r2SCAN predicts that ThCr2Si2-type KNi$_2$Se$_2$ has a Re(ε) at 633 nm of 3.7 and an imaginary dielectric function ε$_2$(633 nm) of 5.3.
r2SCAN gives LaRhS (P-6m2, #187) a nearest-neighbour Rh–S distance of 2.44 Å and a nearest-neighbour La–Rh distance of 3.11 Å.
r2SCAN gives LaAu$_4$Ga$_2$Al (R-3m, #166) a La 5d contribution to N(E$_F$) in states per eV per La atom of 0.74, a La 4f contribution to N(E$_F$) in states per eV per La atom of 0.088, an Au 5d contribution to N(E$_F$) in states per eV per Au atom of 0.083, a Ga 4s contribution to N(E$_F$) in states per eV per Ga atom of 0.055, a Ga 4p contribution to N(E$_F$) in states per eV per Ga atom of 0.38 and an Al 3p contribution to N(E$_F$) in states per eV per Al atom of 0.25.
r2SCAN gives Sc$_6$Mn$_2$Sn (Immm, #71) an electronic density of states N(E$_F$) with SO coupling of 0.89 per eV per atom.
r2SCAN predicts that V$_{10}$Ge$_6$C (P-31m, #162) (remark: metallic, and in good metals electrons carry most of the heat) has a bulk-to-shear modulus ratio of 1.42, a longitudinal sound velocity of 6.81 km s⁻¹, a S-wave velocity V$_S$ of 4.10 km s⁻¹, an average acoustic velocity of 4.54 km s⁻¹, a Debye temperature T$_D$ of 573 K and a κ$_{min}$ of 1.5 W m⁻¹ K⁻¹.
r2SCAN predicts that Ra$_2$SmBiO$_6$ (Fm-3m, #225) has a nearest-neighbour Bi–O distance of 2.10 Å, a nearest-neighbour Sm–O distance of 2.29 Å and a nearest-neighbour Ra–O distance of 3.11 Å.
r²SCAN+rVV10 shifted to the HSE06 gap predicts that C$_8$H$_{20}$N$_2$O$_2$Sn (Aea2, #41) has a refractive index extrapolated to infinite wavelength of 1.66, a high-frequency dielectric constant of 2.77, an index of refraction at 589 nm of 1.69, a birefringence in the long-wavelength limit of 0.033, an optical anisotropy Δn (589 nm) of 0.041 and an Abbe number (ν$_d$) of 32.
r2SCAN predicts that Ti$_8$ZnC$_4$ (C2/m, #12) has a lightness (L*) of 72, a CIE 1976 a* coordinate of 1, a CIELAB b* of 2 and a colour coordinate C* (CIELAB) of 3.
r2SCAN gives LaRuIn5 (P4/mmm) an E$_{form}$ of -0.43 eV per atom.
r2SCAN gives Ca$_2$MgAu$_7$ (P-4m2, #115) an imaginary part of the interband dielectric function at 3 eV of 7.1 and an imaginary part of the interband dielectric function at 5 eV of 5.2.
r2SCAN gives TcAl$_6$ (Cmcm, #63) a single-crystal elastic constant C44 of 67.5 GPa, a single-crystal elastic constant C55 of 61.5 GPa and a single-crystal elastic constant C66 of 81.6 GPa.
r²SCAN+rVV10 gives TlHgRuCl$_6$ (C2, #5) an onset of opposite-spin states below the top of the valence band of 0.34 eV and an absolute difference between majority- and minority-spin CBM energies of 1.15 eV.
r2SCAN predicts that Fr2RaP2O6 (R-3m) has a principal component of the electric field gradient at the oxygen site of 7.33 ×10²¹ V/m², an oxygen electric field gradient (EFG) asymmetry parameter of 0.27, an absolute value of the nuclear quadrupole coupling constant of oxygen of 4.54 MHz and a highest ν$_{NQR}$(O) of 1.34 MHz.
r2SCAN gives RbTeF$_5$ (Pnma, #62) an average partial charge on rubidium by Bader partitioning of 0.93 e, an average partial charge on tellurium by Bader partitioning of 2.77 e and an average partial charge on fluorine by Bader partitioning of -0.74 e.
r²SCAN+U predicts that K$_2$VBr$_2$F$_4$ (Fmmm, #69) has an onset of opposite-spin states below the top of the valence band of 0.72 eV and an absolute difference between majority- and minority-spin CBM energies of 0.70 eV.
r2SCAN predicts that Ba$_2$As$_3$O$_6$Br (P2$_1$/m, #11) has a conduction-band effective mass along b of 1.1 m_e, an effective electron mass at 18° to the [10−1] direction of 2.4 m_e and a [101]-direction electron mass of 2.7 m_e.
r2SCAN predicts that AgZnAl$_{14}$ (Amm2, #38) has a single-crystal elastic constant C11 of 144 GPa, a single-crystal elastic constant C12 of 63.7 GPa, a single-crystal elastic constant C13 of 63.5 GPa, a single-crystal elastic constant C22 of 145 GPa, a single-crystal elastic constant C23 of 70.3 GPa and a single-crystal elastic constant C33 of 143 GPa.
r2SCAN gives Sc$_4$BCl$_6$ (Pbam, #55) an average partial charge on scandium by Bader partitioning of 1.73 e, an average partial charge on boron by Bader partitioning of -2.35 e and an average partial charge on chlorine by Bader partitioning of -0.76 e.
r2SCAN predicts that Ti6Ni5Zn (C2/m) has a DOS at the Fermi level of 0.74 per eV per atom.
r2SCAN predicts that Sr3Mn2N4 (Pnna) has an E$_{form}$ of -0.84 eV per atom.
HSE06 gives K$_2$LiCoF$_6$ (Immm, #71) a computed bandgap of 4.03 eV.
r²SCAN+rVV10 gives LaBi$_2$Cu$_2$O$_4$S$_2$ (I4/mmm, #139) an absolute value of the nuclear quadrupole coupling constant of sulfur of 5.98 MHz and a highest ν$_{NQR}$(S) of 2.99 MHz.
r2SCAN predicts that Ta$_2$Rh$_2$GaSb (I-42d, #122) has an E$_{form}$ of -0.56 eV per atom.
r2SCAN gives Ta$_3$Al$_3$C (Fd-3m, #227) a compression modulus of 204 GPa.